MnS [P63/mmc]; HSE06; calculated band gap 2.43 eV
monoclinic Nb₂Ti₄O₁₃ [C2/c]; r2SCAN; volume 11.0 Å³ per atom
BaScInBr6 [P21]; r2SCAN+rVV10; change of the mean refractive index with pressure 60.60 10⁻³ per GPa; largest acousto-optic figure of merit for longitudinal sound 140.4 10⁻¹⁵ s³/kg; largest Brillouin figure n⁷p²/ρv 1065.6 10⁻⁹ m² s/kg
orthorhombic NbOCl₃ [Ama2]; r2SCAN; density 2.51 g/cm³; cohesive energy 4.52 eV/atom [measured: NbOCl3 (P42/mnm): density = 3.05 g/cm³]
tetragonal GaNaGeSe₄ [I4̄]; r2SCAN; electronic permittivity by r2SCAN 5.49
rhombohedral ZnK₂Cs₂P₂ [R3̄m]; HSE06; calculated band gap 1.70 eV
orthorhombic Li₅SbS₄ [Cmc2₁]; HSE06; calculated least direct gap 2.00 eV; calculated band gap with spin-orbit coupling 1.94 eV; density 2.58 g/cm³; energy above competing phases 54 meV/atom
Li4MoRh6Sb6 [Im-3m]; a learned potential, quasi-harmonic to first order, on a structure that the potential relaxed and DFT didn't; mean linear thermal expansion at 300 K by a learned potential 8.8 10⁻⁶/K; mean linear thermal expansion from 300 to 1000 K by a learned potential 9.4 10⁻⁶/K; mean Grüneisen parameter at 300 K by a learned potential 1.43; thermal pressure coefficient at 300 K by a learned potential 3.14 MPa/K; thermal expansion along a at 300 K by a learned potential 8.8 10⁻⁶/K; thermal expansion along b at 300 K by a learned potential 8.8 10⁻⁶/K
monoclinic PtNa₂Br₆ [P2₁/c]; r2SCAN+rVV10; volume 26.6 Å³ per atom
tetragonal HgGeTe₅ [I4̄]; r2SCAN+rVV10; volume 32.6 Å³ per atom
orthorhombic CrTlO₃ [Pnma]; r2SCAN; mean electron effective mass 0.48 electron masses
PbHfO3 [Ima2]; r2SCAN, averaged at 300 K; mean hole mass 0.76 mₑ
orthorhombic AlHg₂PSe₂ [Cmc2₁]; HSE06; volume 25.9 Å³ per atom
RhTeCl [C2/m]; r2SCAN+rVV10; density-of-states mass of the electrons 1.87 mₑ; electron mass in the lightest direction 0.45 mₑ; electron mass in the heaviest direction 0.82 mₑ; electrons' distance to the next band at their edge 0.56 eV; density-of-states mass of the holes 2.82 mₑ; hole mass in the lightest direction 0.68 mₑ
trigonal RhSr₂K [P3̄m1]; r2SCAN, from the optical spectrum; plasma energy of the free electrons 3.01 eV
hexagonal SnIrSc [P6̄2m]; r2SCAN; mean ε2 of the transitions between bands from 800 to 2500 nm 12.1; mean absorption of a small sphere in water from 700 to 1350 nm 6.2 μm² per μm³; mean absorption of a small sphere in water from 400 to 700 nm 9.6 μm² per μm³